Simulation summary

SrNiNpS3 (Cmcm)
functional: r²SCAN
unsigned quadrupole coupling constant (QCC) of Ni: 9.31 MHz
highest ν_NQR(Ni): 4.66 MHz

trigonal Sc-Hf-Ru compound ScHf2Ru3 (P-3m1, #164)
functional: r²SCAN
average volume per atom: 17 Å3/atom

monoclinic Zn4(C2O4)(PO4)2·2H2O (P21/c, #14)
functional: r²SCAN+rVV10
effective mass of electrons: 9.40 m_e

orthorhombic lanthanum hafnium selenide La2HfSe5 (Pnma, #62)
functional: r²SCAN + spin-orbit coupling
valence-band spin splitting Δ_v: 0.00 meV
linear-in-k valence-band spin-splitting parameter: 0.00 eV Å
conduction-band spin splitting Δ_c: 0.00 meV
linear spin-splitting coefficient of the conduction band: 0.00 eV Å

CrPaOsO6 (P-31c)
functional: r²SCAN+U
depth of the other spin channel's band edge below the valence band maximum: 0.50 eV
onset of opposite-spin states above the bottom of the conduction band: 0.98 eV

tetragonal chromium iron boride Cr9FeB6 (I4/m, #87)
functional: r²SCAN
mean net atomic charge of Cr from Bader analysis: 0.71 e
mean net atomic charge of Fe from Bader analysis: 0.18 e
mean net atomic charge of B from Bader analysis: -1.09 e

tetragonal U-Ni-Sn compound U2Ni2Sn (P4/mbm, #127)
functional: r²SCAN
main component V_zz of the EFG tensor at Ni: 6.06 ×10²¹ V/m²
Ni quadrupolar asymmetry parameter η_Q: 0.09
unsigned quadrupole coupling constant (QCC) of Ni: 23.7 MHz
highest ν_NQR(Ni): 11.9 MHz
main component V_zz of the EFG tensor at Sn: 4.63 ×10²¹ V/m²
Sn quadrupolar asymmetry parameter η_Q: 0.00

rhombohedral lanthanum manganese sulfide LaMn4S8 (R-3m, #166)
functional: r²SCAN
La 5d partial density of states at the Fermi level per eV per La atom: 0.18
La 4f partial density of states at the Fermi level per eV per La atom: 0.078
Mn 3d partial density of states at the Fermi level per eV per Mn atom: 0.57
S 3p partial density of states at the Fermi level per eV per S atom: 0.46